First-principles data

EAM (force field) predicts that hexagonal close-packed ruthenium (-2% uniaxial deformation along [1-100]) has a strain energy of 7.506 meV atom⁻¹ and a uniaxial stress (+ tensile, − compressive) of -8.375 GPa.
SevenNet-l3i5 (machine-learned potential) predicts that MgZnSe2 (space group R3m) (-3.6% biaxial strain in the (0001) plane) has a strain energy of 18.50 meV atom⁻¹ and a mean in-plane stress σ∥ (positive = tensile) of -3.410 GPa.
DFT-LDA predicts that GaAlS2Se (space group Cm) (+2.4% uniaxial deformation along [010]) has a strain energy of 3.356 meV atom⁻¹ and a uniaxial stress (+ tensile, − compressive) of 2.143 GPa.
GGA-PBEsol gives zinc hexafluorostannate (ZnSnF6) (space group R-3) ((0001) in-plane biaxial strain of -3%) a strain energy of 1.987 meV atom⁻¹ and a mean in-plane stress σ∥ (positive = tensile) of -0.836 GPa.
SevenNet-l3i5+D3(BJ) (machine-learned potential) predicts that Cs2PbBrI3 (space group Immm) ((001) in-plane biaxial strain of +1.6%) has a strain energy of 2.713 meV atom⁻¹ and a mean in-plane stress σ∥ (positive = tensile) of 0.524 GPa.
r2SCAN meta-GGA gives B7P2As3Sb2 (space group R3m) ((11-20) in-plane biaxial strain of +2.4%) (remark: doubtful: two programs disagree under PBEsol) a strain energy of 16.99 meV atom⁻¹.
r2SCAN meta-GGA gives GaBP2 (space group R3m) (+0.5% biaxial strain in the (10-10) plane) a strain energy of 0.674 meV atom⁻¹ and a mean in-plane stress σ∥ (positive = tensile) of 1.397 GPa.
PET-OMAD-S (machine-learned potential) predicts that ScBi2SbS6 (space group P1) (-2.4% uniaxial deformation along [001]) has a strain energy of 2.016 meV atom⁻¹ and a uniaxial stress (+ tensile, − compressive) of -1.003 GPa.
EAM (force field) predicts that Ti2Ag (space group I4/mmm) (-1.5% uniaxial deformation along [001], cell otherwise fixed) has a strain energy of 1.547 meV atom⁻¹ and a uniaxial stress (+ tensile, − compressive) of -1.878 GPa.
GGA-PBEsol gives PbTiF6 (space group Fm-3m) (-1.5% uniaxial deformation along [001]) a strain energy of 2.033 meV atom⁻¹ and a uniaxial stress (+ tensile, − compressive) of -2.248 GPa.
GGA-PBEsol gives orthorhombic cesium lead bromide (-1.2% uniaxial deformation along [100]) a strain energy of 0.205 meV atom⁻¹ and a uniaxial stress (+ tensile, − compressive) of -0.153 GPa.
BEEF-vdW predicts that chalcopyrite zinc silicon nitride ((001) plane strained biaxially by +2.4%, remaining dimensions unchanged) has a strain energy of 15.03 meV atom⁻¹ and a mean in-plane stress σ∥ (positive = tensile) of 9.182 GPa.
r2SCAN meta-GGA gives HfZr2SiC4 (space group P3m1) ((11-20) in-plane biaxial strain of +1.5%) a strain energy of 5.693 meV atom⁻¹ and a mean in-plane stress σ∥ (positive = tensile) of 4.128 GPa.
HSE12s+SOC gives ordered In0.6Al0.4As0.6Sb0.4 (space group R3m) ((10-10) plane strained biaxially by +3%, remaining dimensions unchanged) a strain energy of 20.97 meV atom⁻¹ and a mean in-plane stress σ∥ (positive = tensile) of 3.670 GPa.
DFT-LDA predicts that KSrCO3F (space group P-6m2) (-1% biaxial strain in the (0001) plane) has a strain energy of 1.556 meV atom⁻¹ and a mean in-plane stress σ∥ (positive = tensile) of -1.733 GPa.
WC gives ordered Cs0.5Na0.5MgSb0.25As0.75 (space group I4mm) ((001) in-plane biaxial strain of -2.4%) a strain energy of 6.607 meV atom⁻¹ and a mean in-plane stress σ∥ (positive = tensile) of -1.536 GPa.
r2SCAN meta-GGA gives Hg3ZnSeTe3 (space group Pmm2) (+1.6% biaxial strain in the (001) plane) a strain energy of 2.112 meV atom⁻¹ and a mean in-plane stress σ∥ (positive = tensile) of 0.622 GPa.
r²SCAN+D3(BJ) gives Mg2GaPN4 (space group Pmn21) (-1.6% biaxial strain in the (001) plane) a strain energy of 6.756 meV atom⁻¹ and a mean in-plane stress σ∥ (positive = tensile) of -6.403 GPa.
optPBE-vdW predicts that ordered Ge0.375Si0.625 (space group R3m) (+1.6% uniaxial deformation along [0001], cell otherwise fixed) has a strain energy of 2.756 meV atom⁻¹ and a uniaxial stress (+ tensile, − compressive) of 2.586 GPa.
DFT-LDA predicts that scheelite-type yttrium orthovanadate (space group I41/a) (+2% uniaxial deformation along [001], cell otherwise fixed) has a strain energy of 3.286 meV atom⁻¹ and a uniaxial stress (+ tensile, − compressive) of 4.553 GPa.
GGA-PBEsol gives ordered Ag2ZnSiSe1.5S2.5 (space group P1) (+4.5% uniaxial deformation along [100], cell otherwise fixed) a strain energy of 15.47 meV atom⁻¹ and a uniaxial stress (+ tensile, − compressive) of 4.996 GPa.
DFT-LDA predicts that As2Se3 (space group R-3m) (+1.2% biaxial strain in the (0001) plane) has a strain energy of 2.246 meV atom⁻¹ and a mean in-plane stress σ∥ (positive = tensile) of 1.422 GPa.
r2SCAN meta-GGA predicts that Cs2HgGeSe4 (space group I-42m) (-3.6% uniaxial deformation along [110]) has a strain energy of 2.282 meV atom⁻¹ and a uniaxial stress (+ tensile, − compressive) of -0.614 GPa.
rVV10 gives SnGeSe4 (space group C2/m) (+0.75% biaxial strain in the (100) plane) a strain energy of 0.815 meV atom⁻¹ and a mean in-plane stress σ∥ (positive = tensile) of 0.680 GPa.